substrate-free film of 6 cation layers cut parallel to (0001) from a wurtzite-type AlN crystal (P63mc), 2×2 supercell, 4 Cl⁻ adsorbed on the positive surface and as many H⁺ on the negative surface per 33 Å² cell / LDA on r2SCAN+rVV10 geometries (remark: not checked against measurements; unsure, as the film's gap is nearly or fully closed in r2SCAN+rVV10; includes the effect of the field from its faces' net charge; the bare film is only metastable) / energy change from the bare film (per pair of charges put on the faces, taking up HCl, negative if favorable): -3.666 eV
the reaction Rh(CH2CHCH2)(CO)2* → Rh(CH2CHCH)(CO)2* + H* on Al/Rh-terminated RhAl(110) precovered with 5.9 CH3 per nm², 1.01 nm² cell / harmonic transition-state theory on RPBE//rev-vdW-DF2 (remark: the barrier may be too high, as the path starts above the reactants' lowest state; the layer rearranges into a higher form than its reference, and a lower one may exist; may be too fast, as any rise to the separated fragments isn't counted; the reactant is unbound in this method, so this means little) / log10 of the forward rate constant in s⁻¹ (200 °C): -4.9 / log10 of the forward rate constant in s⁻¹ (300 °C): -1.7 / log10 of the forward rate constant in s⁻¹ (400 °C): 0.5
pristine (111) facet of Ni, ordered monolayer of the phosphonic acid C10H6F17O3P (R-PO(OH)2 → RPO3H* + ½ H2, R = 1H,1H,2H,2H-perfluorodecyl), 2.4 molecules/nm², 1 per cell / optB88-vdW on rev-vdW-DF2 geometries (remark: not checked against measurements) / reaction energy per molecule (from the uncoated surface and the gas, negative if favourable): -2.63 eV
surface-hydroxylated m-HfO2(-111) (2.3 OH_t and 2.3 OH_br per nm²), surface O atom (bonded to H and Hf, and to Si of the adsorbate; accepting an H bond from O; level with the adsorbate-free surface's top heavy atom) beside intact adsorbed SiH3(NEt2), coverage = 0.76/nm2 / r2SCAN ΔSCF on r2SCAN+rVV10 geometries (remark: its lab check passed, but had no case like this) / core-level O 1s binding energy (from the vacuum level of the adsorbate-free surface, calibrated to one measured line): 537.66 eV / core-level O 1s binding-energy shift (relative to the substrate's own line): 2.45 eV / initial-state part of the O 1s shift (relative to the substrate's own line): 1.29 eV / final-state (screening) part of the O 1s shift (relative to the substrate's own line): 1.16 eV